Calculated properties

crystal; space group; functional; remark; result
Ca2BiScO6; P21/c; DFT-r2SCAN; -; incompressibility 146 GPa
fcc Ag(110) deposited on cubic In2O3(110); -; r²SCAN+rVV10; this method failed a lab check: work of separation; interfacial work of separation 1.32 J m-2
Ti2WCo; P4/mmm; DFT-r2SCAN; the magnetic order is undecided; "max. atomic moment 1.23 Bohr magnetons; spontaneous magnetization 0.00 T; magnitude of the spin polarization at the Fermi level 0.00 %; min(E_non-FM) − EFM -4 meV per magnetic atom"
Cmcm CaSO4(010) on Fd-3m C(100); -; r²SCAN+rVV10 with HSE06 band edges; -; "valence band step from C to CaSO4 -1.87 eV; conduction band step from C to CaSO4 1.04 eV"